Calculated properties

When thermal ALD of Cu on the Cu(111) surface from alternating pulses of [CuCl]3 and NH3 (doses: 10 Pa for 2 s then 100 Pa for 10 s, with 5 s purges) is calculated with a mean-field microkinetic model on optB88-vdW//rev-vdW-DF2 (worse than guessing on published processes) (remark: this model missed its lab check; growth may be false or begin too cold, as the functionals may put it too far downhill; no growth of Cu; that may be false, as this functional puts deposition too far uphill; not yet steady), the net GPC (Cu, 300 °C) is 0.066 atoms/nm².